Calculated properties

tetragonal Si₂Al (P4/mmm, #123), same cell size and shape as Ga₂Al by SOGGA (remark: doubtful) => mean Fermi velocity 11.03 10⁵ m/s
monoclinic CaPbC₄N₄S₄ (C2, #5) by GGA-PBEsol => energy of formation -0.1 eV per atom